Compound; System; Method; Remark; Energy of mixing from AlTe and AlSe as such sheets [meV/atom]
Al6Te5Se; sheet; WC; doubtful: it includes the strain energy of another functional's geometry; 3.585